With PBEsol on r2SCAN+rVV10 geometries, we obtain for a ferroelectric Pca2_1 Hf0.5Zr0.5O2(001) film sandwiched between Mo(110) electrodes under short-circuit conditions (8 cation planes thick, ordered alloy, bcc Mo strained to fit the film, abrupt single-domain model, polarization counted from cubic fluorite, with 1/2 O removed and 1/2 F added for each outermost cation at its top interface, polarized toward the top interface) (remark: not checked against measurements; includes any change in the interface's reconstruction) an energy change from the stoichiometric interface (relative to O2 and F2 at 0 K, uncorrected) of 0.28 eV per O replaced.